Simulation summary

formula & space group & system & functional & remark & result & observed \\
\hline
rock salt SrO & - & under an applied pressure of 5 GPa & GW (G0W0@LDA) & - & calculated band gap 5.35 eV & SrO (Fm-3m) at ambient pressure: band gap 6.0 eV \\
tetragonal Sr$_2$TiNbS$_6$ & P4/mmm & - & r2SCAN meta-GGA & doubtful: it includes the strain energy of another functional's geometry & energy of formation -1.67 eV per atom & - \\
GeSi2 & Cm & at 6 GPa & AM05 & doubtful & mean electron mass 0.28 electron masses & - \\
monoclinic SiGe$_5$N$_8$ & Pm & (001) biaxial strain, ε = +0.8% & r2SCAN meta-GGA & - & calculated smallest direct gap 2.926 eV & - \\
cubic Mg$_3$Pd$_3$As$_4$ & P$\bar{4}$3m & - & MACE-MPA-0 (machine-learned potential) & - & elastic constant C11 81.78 GPa; elastic constant C12 68.62 GPa; elastic constant C44 -18.65 GPa & - \\
hexagonal Hf$_3$Al$_3$C$_5$ & P6$_3$/mmc & (0001) biaxial strain, ε = -2% & DFT (PBEsol) & - & density of states within about 0.4 eV of the Fermi level 0.081 states/eV per atom; energy relative to the unstrained cell 15.92 meV/atom; mean in-plane stress, positive in tension -11.25 GPa & - \\
Lu$_2$Zr$_2$O$_7$ pyrochlore & - & - & SevenNet-0 (machine-learned potential) & without LO-TO splitting & top optical phonon 767 cm⁻¹ & - \\
cubic SrNbO$_3$ & - & - & LDA (VWN) & doubtful & density of states within about 0.2 eV of the Fermi level 0.236 states/eV per atom & - \\
monoclinic HfZrCl$_8$ & P2 & (001) in-plane biaxial strain of +1.5%, no out-of-plane cell relaxation & GLLB-SC & doubtful & hole mass (harmonic mean over directions) 2.165 m_e & - \\
SrSi2 & P4132 & -3% biaxial strain in the (111) plane & DFT (PBEsol) & - & lowest optical phonon at the zone centre (negative if imaginary) 60.64 cm⁻¹ & - \\
orthorhombic Cd$_2$SSe & Pmc2$_1$ & - & r2SCAN meta-GGA & - & calculated band gap 1.36 eV & - \\
orthorhombic CaMgCo$_2$Al$_8$ & Cmmm & - & PET-OMat-S (machine-learned potential) & - & volume 17.9 Å³ per atom & - \\